Computed values

CuAl2 (θ phase) (211) twin boundary with Pd on Al sites, Al substitutional site, 0.9 Å off the boundary plane, 1 solute/0.74 nm²
functional: DFT-r2SCAN
remark: not checked against measurements
segregation energy relative to a substitutional site in bulk CuAl2 (negative = favorable segregation): -0.48 eV